Simulation summary

| Crystal | Symmetry | System | Functional | Remark | Conduction band minimum below the vacuum level [eV] |
|---|---|---|---|---|---|
| SrBe2N2 | I4/mcm | (100) surface, 11.2 Å film | optB86b-vdW | - | 3.16 |
| LaVO₄ | I4₁/a, #88 | (001) facet, film thickness 8.9 Å | HISS+SOC | - | 3.19 |
| CdHg₄STe₄ | Imm2, #44 | (100) facet, film thickness 9.0 Å | DFT-r2SCAN | - | 4.24 |
| Na₂Li₂PbSb₂ | - | (101̄1)-oriented slab, thickness: approx. 8 Å, indexing: ordered cell, substitution: Ag for outermost Li | HSEsol | - | 3.50 |
| CsMgBr₃ | P6₃/mmc, #194 | (101̄0) facet, film thickness 13.1 Å | LAK | - | 1.10 |
| Ga₃Al₂As₃Sb₂ | Cm, #8 | (010) facet, film thickness 4.1 Å | r2SCAN+rVV10 | - | 3.64 |
| InSb2S4F | - | As substituting for Sb (5-fold site) in a sheet, 1 in 8 | HISS | doubtful | 3.81 |
| RhAl₃S₆ | R3̄, #148 | (112̄0) facet, film thickness 6.0 Å | rev-vdW-DF2 | - | 5.42 |
| orthorhombic BeSiN₂ | Pna2₁, #33 | (010) facet, film thickness 5.7 Å | DFT-PBEsol | - | 2.72 |
| Sn₃Ge₂S₅Se₅ | Cm, #8 | two-dimensional crystal, layer number N = 1 | PBEsol+D3(BJ) | doubtful | 5.28 |
| Rb₂PdBr₄Cl₂ | I4/mmm, #139 | (101) facet, film thickness 11.8 Å | DFT-r2SCAN | - | 5.50 |
| K₆O₂Se | P3̄1m, #162 | (112̄0) facet, film thickness 13.8 Å | DFT-PBEsol | - | 1.23 |
| Cd4HgO5 | C2/m | (100) surface, 4.8 Å film | DFT-r2SCAN | - | 4.35 |
| Rb3TaSe2Po2 | Fmm2 | (110) surface, 8.5 Å film | DFT-r2SCAN | - | 2.95 |
| Al₂V₂O₇ | C2/c, #15 | (001) facet, film thickness 4.8 Å | LDA+U | - | 4.74 |
| NiYb | Pnma, #62 | (010) facet, film thickness 5.8 Å | DFT-PBEsol | - | 3.25 |